DFT results

| Formula | Space group | Case | Functional | Remark | Result |
|---|---|---|---|---|---|
| stepped Si(001)-(2×1) with rebonded SB steps, H-terminated except at the reaction site | - | reaction BH3(g) → BH2* + H* (dissociative adsorption) at the two atoms of the upper terrace's last dimer (bare Si and bare Si), slab model with a 4.73 nm² lateral cell | r²SCAN+rVV10 | - | zero-point correction to the activation barrier (from the adsorbed state) -0.04 eV; zero-point correction to the transition-state energy (relative to the separated reactants) 0.05 eV; zero-point correction to the adsorption energy before reaction 0.10 eV; zero-point correction to the reaction energy (from the separated reactants to the product) 0.06 eV |
| WC-type WC (20-21) twin boundary | - | - | PBEsol | not checked against measurements | grain boundary energy 2.622 J/m² |
| Au(111) with 7.7 F per nm² on its terrace | - | etch step *AuF2 + *F → AuF3(g) (the Au is an adatom, and takes F from the terrace), 1.16 nm² cell | transition-state theory on rev-vdW-DF2//r²SCAN+rVV10 | not checked against measurements; a higher saddle may lie on the way; a lower path may exist; a structure isn't fully relaxed; the products lie above the transition state | log10 of the rate constant of crossing the barrier in s⁻¹ (25 °C) 1.1; log10 of the rate constant of crossing the barrier in s⁻¹ (250 °C) 5.9; log10 of the rate constant of crossing the barrier in s⁻¹ (600 °C) 8.4 |
| TiSi<sub>2</sub>(131) surface step CH<sub>2</sub>NH<sub>2</sub>(ad) → CHNH<sub>2</sub>(ad) + H(ad) (Strukturbericht C54, Si/Ti-terminated, cell edges a < b < c) | - | - | optB88-vdW//rev-vdW-DF2 | not checked against measurements | reaction energy (each species adsorbed separately) 0.16 eV |
| H-terminated 4H-SiC(11-20) | - | reaction SiCl2(g) + H* → SiHCl2* (insertion in a surface bond) at a surface Si atom, slab model with a 1.07 nm² lateral cell | transition-state theory on rev-vdW-DF2//r²SCAN+rVV10 | not checked against measurements | log10 of the rate of crossing the barrier in s⁻¹ (from the gas at 1 Torr, per free site, 1100 °C) -0.1; log10 of the rate of crossing the barrier in s⁻¹ (from the gas at 1 Torr, per free site, 1350 °C) 0.2; log10 of the rate of crossing the barrier in s⁻¹ (from the gas at 1 Torr, per free site, 1600 °C) 0.5; log10 of the rate constant of crossing the barrier in s⁻¹ (from the adsorbed state, 1100 °C) 8.8; log10 of the rate constant of crossing the barrier in s⁻¹ (from the adsorbed state, 1350 °C) 9.3; log10 of the rate constant of crossing the barrier in s⁻¹ (from the adsorbed state, 1600 °C) 9.7 |
| methylated amorphous SiO2 (a model of SiOCH), with 2.8 Si-CH3 and 1.4 OH per nm² | - | reaction OH* + APTES → C9H22NO3Si* + H2O (APTES = (3-aminopropyl)triethoxysilane), 1.45 nm² cell | optB88-vdW//r²SCAN+rVV10 | not checked against measurements; one patch of a glass that a learned potential made; the slab may have a lower form | reaction energy (from the separated reactants to the adsorbed products) -0.79 eV; reaction energy (from the separated reactants to the separated products) -0.37 eV; desorption energy of the gaseous product 0.42 eV |
| amorphous indium gallium oxide with an atomic In:Ga ratio of 1:1 | - | Ga atom (bonded to 5 O; 3.24 Å from the defect) at an O vacancy holding one H (charge +1; as H on metal; the missing O was bonded to 3 In and 1 Ga; nearest metals Ga at 1.8 Å, In at 2.3 Å, In at 2.4 Å, Ga at 3.2 Å and In at 3.3 Å) | LAK on r²SCAN geometries | such values missed their lab check; a learned potential made the glass | quadrupole coupling C_Q of ⁷¹Ga -14.5 MHz |
| reaction Ru(PhEt)(chd)* → Ru(cyclo[CH2CHCHCHCHCH])(PhEt)* + H* on Ru(0001) precovered with 3.8 NH per nm² | - | 1.59 nm² cell, PhEt: ethylbenzene, chd: 1,3-cyclohexadiene | rev-vdW-DF2 | this method missed its lab check on clean surfaces' barriers | activation barrier from the adsorbed reactant 1.08 eV; energy of the transition state less that on the clean surface, both relative to the gas 0.54 eV |
| a free-standing (110) film of 10 cation layers cut from rock salt (Fm-3m) MgO | - | 2×2 cell, with 2 × (O replaced by NH) on each face per 50 Å² cell | r²SCAN+rVV10 | not checked against measurements; sensitive to the arrangement of H | change from the bulk in the spacing between cation layers 1 and 2 (counted from the face with the higher vacuum level) -12.0 %; change from the bulk in the spacing between cation layers 2 and 3 (counted from the face with the higher vacuum level) 5.7 %; change from the bulk in the spacing between cation layers 3 and 4 (counted from the face with the higher vacuum level) -2.2 %; change from the bulk in the spacing between cation layers 4 and 5 (counted from the face with the higher vacuum level) 1.0 %; change from the bulk in the spacing between cation layers 5 and 6 (counted from the face with the higher vacuum level) -0.8 %; change from the bulk in the spacing between cation layers 6 and 7 (counted from the face with the higher vacuum level) 1.1 % |
| gas-phase dissociation SiMe2(SiMe3)⁻ → SiMe(SiMe3) + CH3⁻ | - | - | ωB97M-V//ωB97X-D3(BJ) | not checked against measurements | dissociation energy at 0 K 3.98 eV |
| gas-phase reaction InHEt2 → InHEt + Et | - | - | PBE0-D3(BJ) | not checked against measurements | bond dissociation enthalpy at 298 K 230.3 kJ/mol; reaction entropy at 298 K and 1 bar 183 J/(mol K) |
| gas-phase reaction TiCp(OEt)3 → TiCp(OEt)2 + OEt | - | - | a collision-limit estimate on PBE0-D3(BJ) | not checked against measurements | log10 of an upper bound on the high-pressure rate constant in s⁻¹ (200 °C) -15.6; log10 of an upper bound on the high-pressure rate constant in s⁻¹ (300 °C) -9.3; log10 of an upper bound on the high-pressure rate constant in s⁻¹ (400 °C) -4.8 |
| the gas-phase reaction S(OEt)2 → SH(OEt) + MeCHO | - | - | ωB97M(2)//PBE0-D3(BJ) | not checked against measurements | activation enthalpy at 298 K (one step) 220.7 kJ/mol |
| substitutional Ti–S vacancy complex, with Ti at the Mo site, in freestanding monolayer 2H-MoS<sub>2</sub> | - | - | HSE06 | a lower bound, as the guest's own compounds aren't counted; not checked against measurements | formation energy when neutral (Mo-rich, with Ti from hcp Ti) 0.87 eV; formation energy when neutral (S-rich, with Ti from hcp Ti) -0.59 eV |
| Sr<sub>2</sub>Cu<sub>6</sub>P<sub>5</sub> (strontium copper phosphide) | I4/mmm, tetragonal | r²SCAN geometry | HSE06 + Boltzmann transport with a constant mean free path | not checked against measurements | transverse orbital magnetoresistance Δρ/ρ (averaged over three axes, with field times mean free path at 100 T nm) 2.9 %; transverse orbital magnetoresistance Δρ/ρ (averaged over three axes, with field times mean free path at 1000 T nm) 73 %; longitudinal orbital magnetoresistance Δρ/ρ (averaged over three axes, with field times mean free path at 100 T nm) 0.67 %; longitudinal orbital magnetoresistance Δρ/ρ (averaged over three axes, with field times mean free path at 1000 T nm) 13 % |
| TiH(g) + e⁻ → Ti(g) + H⁻(g) | - | - | ωB97M-V//ωB97X-D3(BJ) | not checked against measurements; a ground state's spin is unsure | thermochemical threshold energy at 0 K 1.51 eV |
| clean (111)-oriented platinum surface | - | one impact of a neutral 6.8 eV Xe atom, incidence angle 30° from the surface normal, impact parameters 1.76 and 1.02 Å to two top-layer Pt atoms, slab at 0 K, at peak force on the projectile | r²SCAN+rVV10 on r²SCAN geometries | not checked against measurements; one trajectory, not a mean | potential energy (relative to the slab at rest and the projectile far away) 2.22 eV |
| bare Cu2O(111) | - | ordered monolayer of the alcohol C4H10O (R-OH → RO* + H*, R = butyl, H* on a surface anion), 3.23 molecules per nm², 1 per cell | optB88-vdW on rev-vdW-DF2 geometries | this kind of calculation missed its lab check; such changes were mostly too negative; a non-stoichiometric surface may be more stable; protons moved, so the layer isn't quite the equation's product; includes a rearrangement of the surface | change in work function on coating (the step in the vacuum level, with no band bending) -1.89 eV |
| NH<sub>2</sub>/H-terminated AlN(10-10) (one NH<sub>2</sub> on each surface Al, one H on each surface N) | - | band of the C-H stretch of CH3 bonded to N (the highest in wavenumber of 3 such; one mode per cell) at the reacting site after the step N-H* + Hf(NEtMe)4 → N-Hf(NEtMe)3* + HNEtMe, computational cell 0.9 nm² in area | r²SCAN+rVV10 | noisy force constants; the product may have lower forms | Cartesian force constant between the bond's two atoms (along the bond) 30.7 eV/Å² |
| aqueous conversion of [Fe(C3H7NO2)(OH)(H2O)4]²⁺ (octahedral, sextet, ligand bound by 1 carboxyl O, protonated at amine N) to [Fe(C3H7NO2)(OH)(H2O)3]²⁺ (trigonal bipyramidal, sextet, ligand bound by 1 carboxyl O, protonated at amine N) | - | balanced by liquid water; ligand, in any protonation state: β-alaninate | PBE0-D3(BJ)/SMD//B3LYP-D4 with no outer waters | not checked against measurements | standard Gibbs energy change at 25 °C 8.3 kJ/mol |
| the reaction SiH3SiH2SiH2* → SiH2SiH2* + SiH3* on Si-terminated IrSi(011) (axes b < a < c) | - | - | r²SCAN+rVV10//rev-vdW-DF2 | not checked against measurements; an adsorbate has partly split; a pose with a barely broken bond is lower | reaction energy (each species adsorbed separately) -1.23 eV |
| the aqueous cleavage of the Ge-Si bond of GeF3-SiH3 (a cluster model of SiGe) by HF2⁻ | - | 3 further explicit waters, etchant at 1 mol/L, associative path | r²SCAN-D4/SMD//B3LYP-D4 | this method missed its lab check; ωB97M-V's barriers for Ge and SiGe are far above those from measured etch rates | Gibbs energy barrier at 25 °C (largest rise from the reactants or any minimum reached first) 115.8 kJ/mol; log10 of the Eyring rate per bond in s⁻¹ (25 °C, 1 mol/L of etchant) -7.5 |
| PdCl⁻ → Cl⁻ + Pd (gas phase) | - | - | ωB97M-V//ωB97X-D3(BJ) | not checked against measurements | dissociation energy at 0 K 1.14 eV |
| amorphous Ga-Zn oxide (Ga:Zn = 5:1) | - | O vacancy (charge +1; the missing O was bonded to 3 Ga; nearest metals Ga at 1.9 Å, Ga at 2.1 Å, Ga at 2.4 Å, Ga at 2.4 Å and Ga at 3.2 Å) | r²SCAN | not checked against measurements; a learned potential made the glass; this form is never the stable one in HSE06 | standard deviation of the whole ESR pattern from In, Ga and H hyperfine splittings 58.3 mT; standard deviation of the whole ESR pattern from In, Ga and H hyperfine splittings (without the nucleus that adds most) 38.8 mT; participation ratio of the spin (as a share of a cell of about 170 atoms) 0.044 |
| Ru<sub>2</sub>Al<sub>3</sub> intermetallic | I4/mmm, tetragonal | - | RPBE | - | lattice constant a 3.1187 Å; lattice constant c 14.4558 Å |
| surface-bound C<sub>2</sub>H<sub>4</sub> on silicon-terminated tetragonal MoSi<sub>2</sub>(112) | - | - | r²SCAN+rVV10//rev-vdW-DF2 | the same calculation in rev-vdW-DF2 missed its lab check on binding energies | harmonic free energy of adsorption at 10 Pa (200 °C) -0.24 eV; harmonic free energy of adsorption at 10 Pa (300 °C) 0.02 eV; harmonic free energy of adsorption at 10 Pa (400 °C) 0.27 eV |
| gaseous YCp2(iBu) | - | - | PBE0-D3(BJ) | - | shortest Y-C distance (centre to ligand) 2.367 Å; longest Y-C distance (centre to ligand) 2.636 Å; intrinsic atomic orbital charge on the central Y 1.20 e; Bader charge on the central Y 1.92 e |
| Hg3Tl | Pm-3m | - | RPBE + Boltzmann transport with electron-phonon scattering | the same calculation in r2SCAN missed its lab check; the phonons aren't converged | phonon-limited resistivity at 295 K 71.8 μΩ cm; electron mean free path at 295 K, as ρλ over the phonon-limited resistivity 2.42 nm |
| gas-phase dissociation Sc(vinyl)Cl2 → ScCl2 + C2H3 | - | - | PBE0-D3(BJ)//ωB97X-D3(BJ) | not checked against measurements | bond dissociation energy at 0 K 3.52 eV |
| gas-phase reaction Ta(CH3)3Cl2 → Ta(CH3)3Cl + Cl | - | - | CCSD(T)//PBE0-D3(BJ) | not checked against measurements | reaction enthalpy at 298 K 424.3 kJ/mol |
| aqueous half-reaction [Cu(NO2)(H2O)5]⁺ + e⁻ ⇌ [Cu(NO2)(H2O)3] + 2 H2O | - | ligand, in any protonation state: nitrite | ωB97M-V/SMD//B3LYP-D4 with 12 explicit outer waters | the method's mean absolute error on like measurements is 0.19 V | standard reduction potential vs SHE 0.16 V |
| manganese segregated at the Mo(110)∥Si-terminated 3C-SiC(111) coincidence interface | - | substituting on the most open Mo site, one solute atom per 0.84 nm², matched at 6:5 surface cells, rotated by 19.5°, SiC strained by 2.3% and 0.2% | r²SCAN | not checked against measurements; an idealized interface, with no sites tried inside the SiC | segregation energy from a substitutional site in bulk Mo (negative if bound) -0.26 eV |